- dissociation of adsorbed Si3H8 into adsorbed SiH3SiH2 and SiH3 on Si-terminated NbSi2(10-12) with 6.5 preadsorbed Br atoms per nm², surface cell area 1.53 nm²: RPBE//rev-vdW-DF2 (remark: the surface itself rearranges; the layer rearranges into a higher form than its reference, and a lower one may exist; only an estimate, as no saddle converged) TS energy vs. gas-phase reactant 3.80 eV
- gas-phase dissociative electron attachment e⁻ + LaCl2(OtBu) → LaCl(OtBu)⁻ + Cl: r2SCAN-D4//ωB97X-D3(BJ) (remark: not checked against measurements) thermochemical threshold at 0 K 4.40 eV
- CuCl(s) (space group F-43m), etch reaction CuCl(s) + C2H6(g) → Cu(C2H5)(g) + HCl(g): RPBE//r2SCAN+rVV10 (remark: only r2SCAN+rVV10 has a lab check's verdict) overall ΔE per removed atom 2.67 eV
- Ru(dmbd)(CO)3 adsorbed on Al/Ru-terminated RuAl(110), dmbd: 2,3-dimethylbutadiene: rev-vdW-DF2 (remark: some starts fell apart, so it may be short-lived) ΔZPE_ads -0.1 eV, Bader net charge Q_ads -1.93 e, adsorption-induced work function shift Δφ for a surface area of 1.77 nm² per adsorbate -0.34 eV, largest harmonic frequency of the adsorbed species 3129 1/cm
- an extra Ir atom in amorphous Y2O3, charge 0, mean over cells' lowest sites: r²SCAN (remark: this method missed its lab check; a learned potential made the glass) minimum interatomic distance to Ir 1.94 Å
- bare Mo(110), band of the C-H stretch of CH2 bonded to C and two Mo (the higher in wavenumber of 2 such; one mode per cell) at the reacting site after the step Et* → CH2=CH2* + H* (earlier: Et is adsorbed alone), 1.1 nm² cell: r2SCAN+rVV10 (remark: not checked against measurements; the product may have lower forms) infrared intensity I⊥ (per cell, field perpendicular to the surface plane) 1.0 km/mol
- amorphous gallium zinc oxide with an atomic Ga:Zn ratio of 1:1, Zn atom (with a share of the trapped electrons; neighbours O at 1.92, 2.04 and 2.14 Å; nearest metal Ga at 2.35 Å; 2.36 Å from the defect) at an O vacancy holding one H (charge -1; as H on metal; the missing O was bonded to 2 Ga and 1 Zn; nearest metals Ga at 1.8 Å, Ga at 1.8 Å, Zn at 2.4 Å, Zn at 3.0 Å and Zn at 3.3 Å): LAK on r2SCAN geometries (remark: such values missed their lab check; a learned potential made the glass; metals trap two of the electrons) ⁶⁷Zn quadrupolar coupling constant C_Q -22.3 MHz, electric-field-gradient (EFG) asymmetry η 0.75
- NbP (space group I41md), free-standing 0.66 nm thick (112) film, 6 atomic layers, unlike faces with the top one Nb-terminated, with 3.4 Cl atoms/nm² adsorbed in an ordered layer on the top face: PBEsol on rescaled r2SCAN geometries (remark: not checked against measurements) surface binding energy per adsorbed Cl atom with respect to ½ Cl2 (negative if favourable, not ZPE-corrected) -3.27 eV
- Hf(NH3)Cl3 adsorbed on Hf/N-terminated HfN(100): rev-vdW-DF2 (remark: this method missed its lab check) ΔEf [Hf(s), HCl(g), NH3(g), H2(g) reference] -7.85 eV
- amorphous SiO2 (OH/Si = 1/6, modeled as Si36O75H6), reaction Si-O + CH3OH → Si-OCH3 + H-O of one molecule with one Si-O bond, one representative site, d(Si–O) = 1.64 Å, ∠Si–O–Si = 132°, attacked Si bound to 4 O, leaving O to 2 Si: rev-vdW-DF2 on r2SCAN+rVV10 geometries (remark: the same calculation in r2SCAN+rVV10 missed its lab check on reaction energies; the glass is a bond-switching model; includes a lasting rearrangement of the glass) energy change on reaction, starting from the free gas and the gas-free glass (negative when favoured) 0.76 eV
- hydroxyl-terminated α-Al2O3(0001) at a bridging OH coverage of 15.3 nm⁻², O atom (in C5O5W; bonded to C; 5.6 Å above the adsorbate-free surface's top heavy atom) of the adsorbed product of the step W(CO)6 → W(CO)5* + CO, surface concentration Γ = 0.73 nm⁻²: r2SCAN ΔSCF on r2SCAN+rVV10 geometries (remark: its lab check passed, but had no case like this; the product may have lower forms) O 1s core-level binding energy (CLBE, from the surface's pre-adsorption vacuum level, aligned to one measured peak) 536.89 eV, O 1s chemical shift referenced to the substrate's own O 1s line 2.64 eV, O 1s CLS in the initial-state approximation, relative to the substrate peak 2.79 eV, final-state relaxation term in BE(O 1s) − BE(substrate O 1s) -0.15 eV
- monoclinic zirconia, Mo_Zr, ground-state structure at each charge state q: HSE06 (remark: not checked against measurements) hydrostatic strain-induced shift in formation energy for charge state q = +2 at ΔV/V = -1.5%, with EF at the valence band maximum -100 meV, hydrostatic strain-induced shift in formation energy for charge state q = +2 at ΔV/V = +1.5%, with EF at the valence band maximum 51 meV, strain-induced shift in formation energy under -2% in-plane biaxial strain on (001), q = +2, EF = E_VBM -488 meV, strain-induced shift in formation energy under +2% in-plane biaxial strain on (001), q = +2, EF = E_VBM 232 meV, change in defect formation energy at -1% strain under uniaxial stress along [100], charge state +2, Fermi level at the VBM -100 meV, change in defect formation energy at +1% strain under uniaxial stress along [100], charge state +2, Fermi level at the VBM 94 meV